r²SCAN+U+rVV10 run on CoWO4(CO2) (Pc) finished: ρ = 5.47 g cm⁻³
r²SCAN+rVV10 run on Be4SnS4 (Pm), treated as non-magnetic finished: ρ = 3.23 g cm⁻³, cohesive energy per atom = 4.43 eV/atom, DOS at E_F = 0.119 per eV per atom
r²SCAN+U run on NH4FeMo2O8 (Pnma) finished: ρ = 3.56 g cm⁻³, decomposition energy (negative if stable) = 44 meV per atom
r2SCAN run on FeCo2Pd2Pt (Cmmm) finished: ρ = 11.93 g cm⁻³, decomposition energy (negative if stable) = 64 meV per atom, cohesive energy per atom = 4.77 eV/atom, DOS at E_F = 0.62 per eV per atom
r²SCAN+rVV10 run on Sc3TiMnP5 (P6_3/mmc) finished: ρ = 3.81 g cm⁻³, decomposition energy (negative if stable) = 30 meV per atom, cohesive energy per atom = 5.26 eV/atom, DOS at E_F = 0.25 per eV per atom
r2SCAN run on Ba2Ir2S5 (P3) finished: ρ = 6.08 g cm⁻³, decomposition energy (negative if stable) = 139 meV per atom, cohesive energy per atom = 4.91 eV/atom, DOS at E_F = 0.16 per eV per atom
r2SCAN run on ReSi18(NH)9(NH2)N20 (P1) finished: ρ = 3.08 g cm⁻³, decomposition energy (negative if stable) = 61 meV per atom, cohesive energy per atom = 5.29 eV/atom
r2SCAN run on CuMg2AlTe4 (I-4) finished: ρ = 4.42 g cm⁻³, decomposition energy (negative if stable) = 19 meV per atom, cohesive energy per atom = 3.22 eV/atom